{"compound": "HfTi2N2", "space_group": "Immm", "system": "at 5 GPa", "method": "vdW-DF3-opt2", "V/N [Å3/atom]": 11.9}
{"compound": "Na3VS2Se2", "space_group": "Fmm2", "method": "r2SCAN", "V/N [Å3/atom]": 23.4}